single Cu adatom on the Al(111) surface whose outermost layer is one-quarter Ru by transition-state theory on RPBE with r²SCAN+rVV10's prefactor (remark: not checked against measurements; a lower site was missed; a lower site may have been missed; the adatom is metastable, as it's lower once it enters or rearranges the surface; the adatom is partly embedded, or the surface buckles under it; the added element's arrangement is assumed; the prefactor is assumed, and may be tenfold off; only a scale, as the barrier is under 3 kT) => rate per path of exchange with a surface atom (25 °C) 5e+12 s⁻¹, rate per path of exchange with a surface atom (100 °C) 4.9e+12 s⁻¹, rate per path of exchange with a surface atom (250 °C) 4.9e+12 s⁻¹, rate per path of exchange with a surface atom (400 °C) 4.8e+12 s⁻¹